Computed values

Calculations on the Cl_O defect in melt-quenched amorphous InGaZnO4 (quench rate: 270 K/ps) (at an O site originally bonded to Ga at 1.84 Å, Zn at 2.05 Å, In at 2.14 Å, Zn at 2.18 Å) with HSE06 (remark: a learned potential made the glass; not checked against measurements; one site in one model) yield a reaction energy Er for occupying the vacant O site from ½Cl2 (charge state going from 0 to +1, electron chemical potential at the CBM, negative if downhill) of -1.33 eV and a reaction energy Er for occupying the vacant O site from ½Cl2 (charge state going from +2 to +1, electron chemical potential at the CBM, negative if downhill) of -2.52 eV.
With HSE06 ΔSCF on r²SCAN+rVV10 geometries, we obtain for a Ta atom (in a molecule with no bond to the surface; bonded to 5 N) of intact adsorbed Ta(NMe2)5 on amorphous SiO2 with 4.1 OH per nm² (coverage 0.69 per nm²) (remark: its lab check passed, but had no case like this; one small patch, and a learned potential made the glass; the surface is metastable, as it has a lower form; its calibration, in a metal, may not carry over; at best metastable, as a reacted form is lower; less sure for a transition metal in a compound) a Ta 4f7/2 BE (vs. E_vac of the adsorbate-free surface, one-point calibration to experiment) of 29.40 eV.